| crystal | space group | system | method | remark | result |
|---|---|---|---|---|---|
| Ge₂SSe | Pmn2₁ | - | rev-vdW-DF2 | - | volume per atom 22.3 Å^3/atom |
| Li₂HOI | Pnma | +3.6% shear strain between [100] and [010] | RPBE | - | strain energy 0.391 meV atom⁻¹; shear stress component 0.166 GPa |
| zinc-blende GeC | F-43m | -1% biaxial strain in the (001) plane | PBEsol | without LO-TO splitting | highest phonon wavenumber at q = 0 (without LO–TO splitting) 671 cm^-1 |
| TaNb₃N₄ | P6̄m2 | +1.5% biaxial strain in the (0001) plane | PBE | - | a 3.002 Å; cell parameter along the c axis 11.49 Å; theoretical density 9.551 g/cm3; ⟨d_NN⟩ 2.248 Å; shortest Ta–neighbor distance in the first coordination shell 2.247 Å; largest Ta–ligand distance in the first coordination shell 2.247 Å |